Calculated properties

compound  system  method  remark  stable charge state q at EF = EV (amorphous InGaZnO4) [e]  q(EF = E_CBM), a-InGaZnO4 [e]
N_O defect near the interface between amorphous Al2O3 and the amorphous InGaZnO4 beneath it  layer: amorphous InGaZnO4, distance from interface 2: 6.6 Å, bonded atoms: 2 Ga + 1 In + 1 Zn  TASK  one site in one model; shallow levels aren't counted; includes a wider rearrangement of the stack; a more oxidized form may be more stable  5  -1